{"formula": "Th3P4-type hafnium(IV) nitride", "xc": "r2SCAN", "bulk modulus [GPa]": 216, "expt.": "bulk modulus = 227 GPa (cubic (c-Hf3N4))"}
{"formula": "BaZnSbF", "sg": "P4/nmm", "xc": "r2SCAN+rVV10", "bulk modulus [GPa]": 49}